DFT results

Pb6SSe3Te2 in Pmm2 | DFT-PBEsol | lowest optical phonon frequency at Γ (imaginary shown as negative) -56.03 cm^-1
Cs2ThCl4Br2 in C2/m | SevenNet-0+D3(BJ) (machine-learned potential) | B_0 13 GPa
KAgZn3SO3 in Cm | DFT-HSE06 | computed energy band gap 1.92 eV
Rb2Ca2PAs in P4mm | DFT-PBEsol | computed energy band gap 1.46 eV
Ti4AlO2S in P-6m2 | HSE12s (remark: without LO-TO splitting) | ω_max(Γ) 487 cm^-1
InSiS3 in P-31m, +1% biaxial strain in the (0001) plane | DD-r2SCANH | computed energy band gap 2.59 eV
SrAuCuGe2 in I-4m2, +1.5% equibiaxial strain in (001) | DFT-r2SCAN | computed energy band gap 0.00 eV
Hf3LiAl2 in P4/mmm | vdW-DF3-opt1 | lowest optical phonon frequency at Γ (imaginary shown as negative) 53.81 cm^-1